[CCSD(T)//PBE0-D3(BJ)] gas-phase reaction CH3C(NH)NH2 → CH3CN + NH3 (remark: the same calculation in ωB97M-V missed its lab check on main-group barriers): activation enthalpy of an individual reaction step at 298 K = 260.1 kJ/mol
[ωB97M-V//ωB97X-D3(BJ)] cleavage of the B(OH)2–OH bond in gas-phase B(OH)3 (remark: not checked against measurements): BDE(0 K) = 6.32 eV